Compound	Symmetry	System	Theory	Remark	Result	expt.
Ti₆CoSe₂ (101̄0) surface	No. 189	film 5.9 angstroms in thickness	hybrid DFT (HSE06)	-	E_vac − E_F 3.80 eV	-
La₄Zn₄Al₃In	No. 6	-	DFT-PBEsol	-	E_form -0.43 eV/atom	-
Cr₂In₄SeS₇	No. 8	-	hybrid DFT (HSE06)	doubtful: it includes the strain energy of another functional's geometry	alloy formation enthalpy from the Imma parent compounds CrIn₂Se₄ and CrIn₂S₄ 2.172 meV/atom	-
NbIr₂ (001) surface	No. 141	film 12.0 angstroms in thickness	MACE-MPA-0 (machine-learned potential)	-	specific surface energy 2.61 J/m²	-
YPtAs	No. 194	neutral arsenic self-interstitial, 36-site supercell	r2SCAN+SOC	-	electronic density of states near the Fermi level (within about 0.4 eV) 0.251 states/eV per atom	-
Sc₄SbTe₃ (100) surface	No. 139	film 14.5 angstroms in thickness	DFT-PBEsol	-	calculated bandgap energy 0.00 eV	-
Ta2NbWSi8	P2/m	neutral Nb-on-Ta antisite (site 1 of 2), 24-atom cell	DFT-PBEsol	-	electronic density of states near the Fermi level (within about 0.4 eV) 0.266 states/eV per atom	-
In₃Ga₂As₂Sb₃ (112̄0) surface	No. 160	film 8.8 angstroms in thickness	PET-OMat-S (machine-learned potential)	-	specific surface energy 0.40 J/m²	-
CsK₂CdF₅	No. 71	-	vdW-DF3-opt2	doubtful: it includes the strain energy of another functional's geometry	E_form -2.68 eV/atom	-
Ca₃Co₄Ga₂	No. 12	-	PET-OMat-S (machine-learned potential)	-	lowest zone-center optical phonon frequency (negative if imaginary) 72.65 cm^-1	-
CoCu2Al	C2/m	(010) surface, 8.1 Å film	hybrid DFT (HSE06)	doubtful	E_vac − E_F 4.00 eV	-
chalcopyrite ZnGeP₂	-	-	DSH	-	calculated largest gap near E_F 1.889 eV; calculated E_LUMO − E_HOMO 1.889 eV	band gap 2.2 eV (chalcopyrite, 298 K)